According to DFT-PBEsol, La_Ba in barium niobium titanium oxide (Ba2NbTiO6) (space group P4/mmm) (12.5% La substitution) has an electronic density of states near the Fermi level (within about 0.4 eV) of 0.240 states/eV per atom.
At the DFT (LDA) level, neutral V_N (next to 4 Nb and 2 Ta) in ordered Ta0.25Nb0.75N (space group Cm) (cell size N_atoms = 24) shows an electronic density of states near the Fermi level (within about 0.4 eV) of 0.280 states/eV per atom.